DFT results

gaseous InMe2(dmae) (name: (2-dimethylaminoethoxo)dimethylindium) was studied in ωB97X-D3(BJ), where its largest C-In-O angle equals 113 degrees and its N-In-O angle equals 81 degrees.